Simulation summary

Ta(NtBu)(NEt2)3 adsorbed on Ru(0001), with a full layer of H in fcc hollows, associative (non-dissociative) adsorption at 0.63 nm⁻²
functional: r2SCAN+rVV10
remark: at best metastable, as a reacted form is lower in r2SCAN+rVV10
shortest nonbonded distance from H of the adsorbed species to Ru of the substrate surface: 2.73 Å
largest change in Ta-N bond length on adsorption: -0.012 Å
largest change in C-H bond length on adsorption: 0.011 Å